DFT results

At the DFT-r2SCAN level, tetragonal CuRuZr₂ (P4/mmm, no. 123) shows a spectral reflectance R(λ) at 450 nm of 46 %, a spectral reflectance R(λ) at 550 nm of 52 %, a spectral reflectance R(λ) at 633 nm of 56 % and a spectral reflectance R(λ) at 650 nm of 56 %.
At the DFT-r2SCAN level, Fe2C (Pnnm) shows a spectral reflectance R(λ) at 450 nm of 49 %, a spectral reflectance R(λ) at 550 nm of 50 %, a spectral reflectance R(λ) at 633 nm of 52 % and a spectral reflectance R(λ) at 650 nm of 53 %.
According to DFT-r2SCAN, Mg3Ag4 (R-3) has a spectral reflectance R(λ) at 450 nm of 78 %, a spectral reflectance R(λ) at 550 nm of 62 %, a spectral reflectance R(λ) at 633 nm of 75 % and a spectral reflectance R(λ) at 650 nm of 78 %.
According to r²SCAN+rVV10, monoclinic Bi₂Sc₃Te (C2/m, no. 12) has a spectral reflectance R(λ) at 450 nm of 43 %, a spectral reflectance R(λ) at 550 nm of 40 %, a spectral reflectance R(λ) at 633 nm of 40 % and a spectral reflectance R(λ) at 650 nm of 40 %.
At the DFT-r2SCAN level, orthorhombic BaRh₂Sn (Pmmn, no. 59) shows a spectral reflectance R(λ) at 450 nm of 53 %, a spectral reflectance R(λ) at 550 nm of 48 %, a spectral reflectance R(λ) at 633 nm of 51 % and a spectral reflectance R(λ) at 650 nm of 51 %.
According to DFT-r2SCAN, Pd3Pt2Cu6 (R-3m) has a spectral reflectance R(λ) at 450 nm of 59 %, a spectral reflectance R(λ) at 550 nm of 64 %, a spectral reflectance R(λ) at 633 nm of 68 % and a spectral reflectance R(λ) at 650 nm of 69 %.
According to DFT-r2SCAN, tetragonal GeIn₇Sr₂ (P-4m2, no. 115) has a spectral reflectance R(λ) at 450 nm of 67 %, a spectral reflectance R(λ) at 550 nm of 57 %, a spectral reflectance R(λ) at 633 nm of 57 % and a spectral reflectance R(λ) at 650 nm of 57 %.
At the DFT-r2SCAN level, Li6HgSn (R-3m) shows a spectral reflectance R(λ) at 450 nm of 22 %, a spectral reflectance R(λ) at 550 nm of 64 %, a spectral reflectance R(λ) at 633 nm of 70 % and a spectral reflectance R(λ) at 650 nm of 71 %.
According to DFT-r2SCAN, tetragonal Hf₄MoZn₃ (P4/mmm, no. 123) has a spectral reflectance R(λ) at 450 nm of 48 %, a spectral reflectance R(λ) at 550 nm of 52 %, a spectral reflectance R(λ) at 633 nm of 52 % and a spectral reflectance R(λ) at 650 nm of 52 %.
At the DFT-r2SCAN level, tetragonal SbZnZr₄ (P4/mcc, no. 124) shows a spectral reflectance R(λ) at 450 nm of 47 %, a spectral reflectance R(λ) at 550 nm of 55 %, a spectral reflectance R(λ) at 633 nm of 53 % and a spectral reflectance R(λ) at 650 nm of 53 %.
According to DFT-r2SCAN, tetragonal AuIr₂Ta₂ (P4/mbm, no. 127) has a spectral reflectance R(λ) at 450 nm of 50 %, a spectral reflectance R(λ) at 550 nm of 49 %, a spectral reflectance R(λ) at 633 nm of 51 % and a spectral reflectance R(λ) at 650 nm of 51 %.
At the DFT-r2SCAN level, orthorhombic Au₇Cu₂Pd₃ (Fmmm, no. 69) shows a spectral reflectance R(λ) at 450 nm of 52 %, a spectral reflectance R(λ) at 550 nm of 56 %, a spectral reflectance R(λ) at 633 nm of 60 % and a spectral reflectance R(λ) at 650 nm of 61 %.
At the DFT-r2SCAN level, orthorhombic Al₄Rh₃Ru (Pmmm, no. 47) shows a spectral reflectance R(λ) at 450 nm of 44 %, a spectral reflectance R(λ) at 550 nm of 46 %, a spectral reflectance R(λ) at 633 nm of 48 % and a spectral reflectance R(λ) at 650 nm of 48 %.
At the DFT-r2SCAN level, monoclinic Ga₆In₅Sn (C2/m, no. 12) shows a spectral reflectance R(λ) at 450 nm of 90 %, a spectral reflectance R(λ) at 550 nm of 89 %, a spectral reflectance R(λ) at 633 nm of 89 % and a spectral reflectance R(λ) at 650 nm of 88 %.
At the DFT-r2SCAN level, orthorhombic Ba₃Mg₂Sn₉ (Immm, no. 71) shows a spectral reflectance R(λ) at 450 nm of 58 %, a spectral reflectance R(λ) at 550 nm of 59 %, a spectral reflectance R(λ) at 633 nm of 60 % and a spectral reflectance R(λ) at 650 nm of 60 %.
According to DFT-r2SCAN, orthorhombic AlMoV₆ (Amm2, no. 38) has a spectral reflectance R(λ) at 450 nm of 55 %, a spectral reflectance R(λ) at 550 nm of 54 %, a spectral reflectance R(λ) at 633 nm of 60 % and a spectral reflectance R(λ) at 650 nm of 60 %.
At the r²SCAN+rVV10 level, orthorhombic PSr₂Zn (Amm2, no. 38) shows a spectral reflectance R(λ) at 450 nm of 34 %, a spectral reflectance R(λ) at 550 nm of 41 %, a spectral reflectance R(λ) at 633 nm of 34 % and a spectral reflectance R(λ) at 650 nm of 33 %.
At the DFT-r2SCAN level, monoclinic Ca₃Ge₈Ir₃ (C2/m, no. 12) shows a spectral reflectance R(λ) at 450 nm of 51 %, a spectral reflectance R(λ) at 550 nm of 53 %, a spectral reflectance R(λ) at 633 nm of 55 % and a spectral reflectance R(λ) at 650 nm of 55 %.
According to DFT-r2SCAN, orthorhombic CuPt₅Y₆ (Immm, no. 71) has a spectral reflectance R(λ) at 450 nm of 32 %, a spectral reflectance R(λ) at 550 nm of 44 %, a spectral reflectance R(λ) at 633 nm of 51 % and a spectral reflectance R(λ) at 650 nm of 52 %.
At the DFT-r2SCAN level, orthorhombic MoNiRh₂ (Pmmn, no. 59) shows a spectral reflectance R(λ) at 450 nm of 69 %, a spectral reflectance R(λ) at 550 nm of 66 %, a spectral reflectance R(λ) at 633 nm of 65 % and a spectral reflectance R(λ) at 650 nm of 65 %.
According to DFT-r2SCAN, SrCaMg (I4mm) has a spectral reflectance R(λ) at 450 nm of 50 %, a spectral reflectance R(λ) at 550 nm of 64 %, a spectral reflectance R(λ) at 633 nm of 73 % and a spectral reflectance R(λ) at 650 nm of 73 %.
At the DFT-r2SCAN level, Sc4PtAgAu2 (R-3m) shows a spectral reflectance R(λ) at 450 nm of 27 %, a spectral reflectance R(λ) at 550 nm of 39 %, a spectral reflectance R(λ) at 633 nm of 53 % and a spectral reflectance R(λ) at 650 nm of 55 %.
At the DFT-r2SCAN level, tetragonal In₂Sc (I4₁/amd, no. 141) shows a spectral reflectance R(λ) at 450 nm of 57 %, a spectral reflectance R(λ) at 550 nm of 62 %, a spectral reflectance R(λ) at 633 nm of 64 % and a spectral reflectance R(λ) at 650 nm of 64 %.
At the DFT-r2SCAN level, rhombohedral Co₃Cu₂PdSe₈ (R3m, no. 160) shows a spectral reflectance R(λ) at 450 nm of 45 %, a spectral reflectance R(λ) at 550 nm of 51 %, a spectral reflectance R(λ) at 633 nm of 50 % and a spectral reflectance R(λ) at 650 nm of 49 %.